Calculated properties

r2SCAN-D4/SMD//B3LYP-D4 with 12 explicit outer waters run on the aqueous equilibrium C7H6N2 ⇌ C7H5N2⁻ + H⁺, ligand, in any protonation state: benzimidazole (remark: the method's mean absolute error on like measurements is 2.0 log units) finished: pKa at 25 °C = 10.8
r2SCAN on r2SCAN+rVV10 geometries run on pristine tungsten (110) substrate, C atom (in C4H10Ga; bonded to 3 H and C; C-C 1.53 Å) of reacted GaEt3 (split into C4H10Ga (on W) and C2H5 (on W)), coverage 0.88 per nm² (remark: other products may be lower) finished: Bader charge of C (ground state) = 0.01 e
r2SCAN+rVV10 run on O-deficient, Mg-doped monoclinic HfO2 (P21/c), 3.12% of cation sites holding Mg and 1.56% of O sites empty for charge neutrality, clamped to the polar phase's (001) plane at -3% biaxial strain, in its own lowest orientation, one quasi-random Hf31MgO63 cell finished: density = 10.376 g/cm³, effective polar phonon frequency = 370 cm-1
RPBE-D3//r2SCAN+rVV10 run on Cl2 on the Si(100)-(2×1):Cl surface, one Cl on every dimer atom, coverage 0.85 per nm², reacted: split into 2 × Cl (on Si), 1 Cl-Cl bond opened (remark: not checked against measurements; other products may be lower) finished: reactive adsorption energy from the gas (negative if exothermic) = -1.04 eV
rev-vdW-DF2 run on Pt in place of one Si atom 4.1 Å below the Si-terminated NbSi2(10-12) surface (remark: this method missed its lab check on pure metals) finished: substitution energy (Pt taken from solid Pt, Si returned to solid Si) = 1.10 eV
r2SCAN+rVV10 run on SiHMe3 adsorbed on bare Co(0001), coverage 1.19 per nm², reacted: split into SiC3H9 (on Co) and H (on Co), 1 Si-H bond opened (remark: this method missed its lab check; other products may be lower) finished: reactive adsorption energy from the gas (negative if exothermic) = -1.55 eV
r2SCAN+rVV10 run on H2S adsorbed on α-cristobalite SiO2(101) with 4.9 Si-CH3 per nm², coverage 0.61 per nm², intact finished: deformation energy of the surface = 0.01 eV, deformation energy of the adsorbate = 0.00 eV, interaction energy of the deformed adsorbate and surface = -0.24 eV, nonlocal dispersion term of the adsorption energy = -0.11 eV, zero-point energy change on adsorption = 0.04 eV, highest harmonic wavenumber of the adsorbate = 2704 cm-1
ωB97M(2)//PBE0-D3(BJ) run on gas-phase reaction CoCp(CO)(SMe2) → CoCp(CO) + Me2S (remark: this method missed its lab check; far from the other functionals; a ground state's spin is unsure) finished: bond dissociation enthalpy at 298 K = 227.6 kJ/mol
r2SCAN + Boltzmann transport with a constant mean free path run on InTaS2 [P-6m2], r2SCAN structure (remark: not checked against measurements) finished: transverse orbital magnetoresistance Δρ/ρ (averaged over three axes, with field times mean free path at 100 T nm) = 1.1 %, transverse orbital magnetoresistance Δρ/ρ (averaged over three axes, with field times mean free path at 1000 T nm) = 34 %, longitudinal orbital magnetoresistance Δρ/ρ (averaged over three axes, with field times mean free path at 100 T nm) = 0.34 %, longitudinal orbital magnetoresistance Δρ/ρ (averaged over three axes, with field times mean free path at 1000 T nm) = 6.6 %
RPBE run on cubic copper [Fm-3m], in shear on (111) along [-1-12], other stresses relaxed (remark: past the first instability in r2SCAN) finished: true shear stress (at 14% shear strain) = 5.71 GPa, true shear stress (at 17.5% shear strain) = 6.86 GPa, true shear stress (at 21% shear strain) = 7.68 GPa, true shear stress (at 24.5% shear strain) = 8.09 GPa, true shear stress (at 28% shear strain) = 8.16 GPa, true shear stress (at 31.5% shear strain) = 7.93 GPa
r²SCAN run on amorphous InGaZnO4, O atom (bonded to 1 In, 1 Ga and 1 Zn; 3.02 Å from the defect) at an O vacancy holding two H (charge +2; as one H on metal and a hydroxyl; the missing O was bonded to 2 Ga and 1 Zn; nearest metals Ga at 2.0 Å, Zn at 2.1 Å, Ga at 2.5 Å, Ga at 3.1 Å and In at 3.4 Å) (remark: not checked against measurements; a learned potential made the glass; without the cell's charged background, about 0.2 eV higher per unit of positive charge; with the core hole its sign may differ) finished: initial-state O 1s binding-energy shift (relative to its element's mean in the defect-free film) = -0.24 eV, initial-state O 1s binding-energy shift (relative to the same atom without the defect) = 0.06 eV
r²SCAN run on monoclinic HfO2 [P21/c], C on O's site, charge -2, on the O site with 4 Hf at 2.14 to 2.25 Å finished: Bader charge of Hf (mean over 3 atoms 2.1 Å from the defect's centre) = 2.50 e, Bader charge of Hf (one atom 2.2 Å from the defect's centre) = 2.51 e, Bader charge of O (one atom 2.6 Å from the defect's centre) = -1.29 e, Bader charge of O (mean over 2 atoms 2.7 Å from the defect's centre) = -1.35 e, Bader charge of O (mean over 2 atoms 2.8 Å from the defect's centre) = -1.35 e, Bader charge of O (mean over 3 atoms 3.0 Å from the defect's centre) = -1.29 e
ωB97M-V//ωB97X-D3(BJ) run on gas-phase dissociation pyrazine⁺ → C4H3N2 (SMILES [c]1cnccn1) + H⁺ (remark: not checked against measurements) finished: dissociation energy at 0 K = 8.73 eV
LAK on r2SCAN geometries run on amorphous mixed oxide of indium, gallium and zinc in the atomic proportions 1:3:2, O atom (bonded to 2 Ga and 1 Zn at 1.81 to 2.02 Å), defect-free, quenched sample 4 (remark: such values missed their lab check; a learned potential made the glass) finished: quadrupole coupling C_Q of ¹⁷O = 5.05 MHz
ωB97M-V//ωB97X-D3(BJ) run on unimolecular decomposition OsO4⁻ → O + OsO3⁻ in vacuum (remark: not checked against measurements; unsure, as CCSD(T) disagrees) finished: dissociation energy at 0 K = 4.01 eV
a collision-limit estimate on ωB97M(2)//PBE0-D3(BJ) with Lindemann falloff run on gas-phase reaction BH2Br → BH2 + Br (remark: not checked against measurements) finished: log10 of an upper bound on the rate constant in s⁻¹ (300 °C, in 100 Pa of N2) = -28.6
B2GP-PLYP-D3(BJ)//ωB97X-D3(BJ) run on the gas-phase dissociative electron attachment e⁻ + Sb(NMe2)3 → Sb(NMe2)2 + NMe2⁻ (remark: not checked against measurements) finished: thermochemical threshold energy at 0 K = 1.90 eV
LDA run on rutile TiO2, (111) film at -1% biaxial strain, space group C2/m, the ideal rutile cell's axes a ≤ b (remark: the same calculation in r2SCAN+rVV10 missed its lab check; r2SCAN+rVV10 missed a lab check of how strain shifts anatase's soft mode; undoped rutile TiO2 comes out much too soft) finished: soft-mode frequency along a = 93 cm-1, soft-mode frequency along b = 93 cm-1, soft-mode frequency along c = 93 cm-1, soft-mode share of the ionic permittivity along a = 0.12, soft-mode share of the ionic permittivity along b = 0.12, soft-mode share of the ionic permittivity along c = 0.19
RPBE//rev-vdW-DF2 run on RhCl(CO) adsorbed on Rh(211) precovered with 5.6 CO per nm², 1.07 nm² cell (remark: the same calculation in rev-vdW-DF2 missed its lab check on clean surfaces; an adsorbed state may be short-lived) finished: formation energy (against Rh(s), CH4(g), H2O(g), HCl(g) and H2(g)) = 1.66 eV, change in adsorption energy from the clean surface (positive if weaker) = 1.23 eV
B3LYP-D4/C-PCM with no outer waters run on aqueous [FeCl(OH)(H2O)4]⁺, octahedral, sextet finished: highest harmonic wavenumber = 3815 cm-1
r2SCAN+rVV10//rev-vdW-DF2 run on breakup of surface-bound CCCCC into adsorbed CCCC and a C adatom on the aluminum-terminated (110) face of gamma-phase TiAl (remark: the same calculation in rev-vdW-DF2 missed its lab check; the saddle has no imaginary mode on a rigid slab; the slab's lower magnetic state isn't used) finished: activation barrier from the adsorbed reactant = 1.85 eV
transition-state theory on ωB97M(2)//PBE0-D3(BJ) run on gas-phase reaction InH2(NEtMe) → InH2(NHMe) + C2H4 (remark: not checked against measurements) finished: log10 of the high-pressure rate constant in s⁻¹ (200 °C) = -17.4, log10 of the high-pressure rate constant in s⁻¹ (300 °C) = -11.9, log10 of the high-pressure rate constant in s⁻¹ (400 °C) = -8.1
r2SCAN+rVV10//rev-vdW-DF2 run on Ir(CH2CHCH2)(CO)3* fragmentation step giving Ir(CH2CHCH2)(CO)2* + CO* on an IrAl(110) slab with an Al/Ir mixed termination (remark: the same calculation in rev-vdW-DF2 missed its lab check) finished: activation barrier from the adsorbed reactant = 0.50 eV, energy of the transition state relative to the gas-phase reactant = -3.56 eV
ωB97X-D3(BJ) run on gaseous InMe2Ph⁺, doublet, cation of: dimethyl(phenyl)indium finished: Hirshfeld charge on the In atom = 0.73 e, Hirshfeld charge on each methyl ligand = -0.04 e, Hirshfeld charge on the phenyl ligand = 0.38 e, Hirshfeld spin population on the In atom = 0.03, Hirshfeld spin population on each methyl ligand = 0.03, Hirshfeld spin population on the phenyl ligand = 0.94